{"formula": "16-formula-unit cell of α-PbO2-phase TiO2 containing 1 Zn and 2 Sb in place of Ti atoms", "case": "most stable configuration found, fully relaxed cell", "xc": "LDA", "remark": "the same calculation in r2SCAN+rVV10 missed its lab check; the rutile cell can't hold a distortion that may lower it; these methods wrongly put other TiO2 phases below rutile; the α-PbO2-type cell's phonons weren't tested", "ΔE_tot w.r.t. the rutile-type phase [meV per formula unit]": -19.8}
{"formula": "α-PbO2-type TiO2 with 1 Ga for Ti and 1 P for Ti in 16 formula units", "case": "lowest arrangement found, stress-free", "xc": "r2SCAN+rVV10", "remark": "this method missed its lab check; the rutile cell can't hold a distortion that may lower it; these methods wrongly put other TiO2 phases below rutile; the α-PbO2-type cell's phonons weren't tested", "ΔE_tot w.r.t. the rutile-type phase [meV per formula unit]": -11.6}